Calculated properties

Crystal  Space group  System  Theory  Remark  Result
Ta2N  P-3m1  randomly placed O atoms on N sites, 6.1 per 100 lattice sites, or 18% of the N sites  DFT-PBEsol  a cell changed shape, which a film might not allow  RMS atomic displacement from lattice sites 0.20 angstrom; largest principal strain against the perfect crystal at equal volume (in any cell, uncertain by up to 2 points) 12.7 %
lutetium and tantalum co-doped ZrO2, monoclinic P21/c polymorph, 3.12% and 3.12% of cation sites respectively  -  stress-free, one quasi-random Zr30LuTaO64 cell  DFT-HSE06  not checked against measurements  short lattice constant of the pseudocubic cell 5.151 angstrom; intermediate pseudo-cubic cell parameter 5.197 angstrom; maximum pseudocubic lattice parameter 5.325 angstrom
low-density amorphous InGaZnO4 (5.24 g/cm³)  -  O atom (neighbours Zn at 1.87 Å (which has 3 O), Zn at 1.98 Å (4 O), Zn at 2.08 Å (4 O), In at 2.20 Å (3 O); 2.55 Å from the defect) at an O vacancy (charge 0; the missing O was bonded to 3 In and 1 Zn; nearest metals In at 1.5 Å, In at 2.0 Å, Zn at 2.8 Å, In at 2.8 Å and In at 3.3 Å), 1 eV broadening, energy scale calibrated to ZnO's measured peak  LAK with a full core hole on r²SCAN geometries  such values missed their lab check; a learned potential made the glass  O K-edge absorption onset at a cross section of 0.25 Mb 531.72 eV; O K-edge absorption centroid position in the 528–548 eV window 538.25 eV; O K-edge NEXAFS peak position (1st of 4) 533.8 eV; energy of the 2nd of 4 maxima in the oxygen K-edge X-ray absorption spectrum 535.3 eV; O K-edge XAS peak energy E_peak (3rd of 4) 540.9 eV; energy position of peak 4 of 4 in the O K-edge X-ray absorption near-edge structure 543.3 eV
amorphous In-Ga-Zn oxide (In:Ga:Zn = 1:1:4)  -  In atom (bonded to 6 O; 3.07 Å from the defect) at interstitial H (charge +1; as a hydroxyl; nearest metals Zn at 2.4 Å, Zn at 2.4 Å, Zn at 2.5 Å, Zn at 2.7 Å and Zn at 2.8 Å)  DFT-r2SCAN  not checked against measurements; a learned potential made the glass; without the cell's charged background, about 0.2 eV higher per unit of positive charge; with the core hole its sign may differ  ΔEB(In 1s, initial state) with respect to the pristine-film In average 0.16 eV; defect-induced initial-state shift in the In 1s binding energy of the same atom 0.23 eV
Sc-substituted wurtzite AlN (25% of all cation sites) with neighboring c-plane cation layers filled one by one  -  stress-free, Al36Sc12N48 cell, single domain  r²SCAN+rVV10  -  d33 6.6 pm/V; d31 -2.8 pm/V; d15 -6.8 pm/V; effective piezoelectric coefficient d33,f of a clamped film along c 4.50 pm/V
zinc-blende indium monophosphide  -  iridium-for-indium substitution, in the growth that favours it most, with chemical potentials relative to the elements of -1.09 eV for Ir and -0.02 eV for In  r²SCAN+rVV10 with HSE06 band edges  not checked against measurements  midgap formation energy 3.08 eV
gaseous Mo(C4H6)(CO)3  -  name: (butadiene)tricarbonylmolybdenum  binary-encounter-Bethe (BEB) theory on Hartree-Fock orbitals with an ωB97M-V threshold  not checked against measurements; Hartree-Fock's electronic state may differ from DFT's  Maxwellian EII rate coefficient at kT_e = 2 eV 1.4e-15 m³/s; Maxwellian EII rate coefficient at kT_e = 3 eV 7.3e-15 m³/s; Maxwellian EII rate coefficient at kT_e = 5 eV 3.5e-14 m³/s; Maxwellian EII rate coefficient at kT_e = 10 eV 1.6e-13 m³/s
In-Ga-Zn oxide (amorphous, 3:1:2 metal atomic ratio)  -  In atom (bonded to 6 O; 3.27 Å from the defect) at interstitial H (charge -1; as H on metal; nearest metals Zn at 1.7 Å, In at 1.9 Å, Ga at 2.4 Å, Zn at 3.2 Å and In at 3.3 Å)  DFT-r2SCAN  not checked against measurements; a learned potential made the glass; usually not the lowest form at this charge; without the cell's charged background, about 0.2 eV higher per unit of positive charge; with the core hole its sign may differ  ΔEB(In 1s, initial state) with respect to the pristine-film In average 0.26 eV; defect-induced initial-state shift in the In 1s binding energy of the same atom 0.16 eV
SiO2(101) (α-cristobalite, OCH3 coverage 4.9 nm⁻²)  -  reaction OMe* + aniline → NHPh* + MeOH, 1.63 nm² cell  HSE06-D3(BJ)//r²SCAN+rVV10  not checked against measurements  ΔE, separated reactants → adsorbed products -0.17 eV; E(separated products) − E(separated reactants) 0.15 eV; E_des of the gaseous product 0.32 eV
atomic Cl adsorbed on bare bixbyite In2O3(111)  -  coverage 0.56 per nm²  r²SCAN+rVV10  -  shortest bond from adsorbate Cl to surface In 2.64 angstrom
vacuum-separated Hf0.5Zr0.5O2 (001) slab containing 4 cation layers and constructed from the monoclinic structure (space group P21/c)  -  Hf and Zr in alternate planes, in-plane lattice relaxed, with areas as cut, bare  r²SCAN on r²SCAN+rVV10 geometries  not checked against measurements; the film left that phase as it relaxed, and what it became depends on the search  surface excess energy per unit area relative to the parent crystal, averaged over both sides 1.080 J/m²; total energy relative to the bulk m-phase (P21/c) 448.5 meV per cation; size of the vacuum-level shift from one face to the other 0.00 eV
RuAl  Pm-3m  free-standing 1.04 nm thick (100) film, 7 atomic layers, both faces Al-terminated, 300 K, current along [011]  PBEsol on rescaled r²SCAN geometries  not checked against measurements  width-normalised Sharvin conductance GSh/W 10.5 G₀/nm; Sharvin conductance per unit area 0.781 ×10¹⁵ S/m²; specific ballistic conductance (G/A) divided by its bulk value 0.570; σ/σ_bulk (same constant τ) 0.584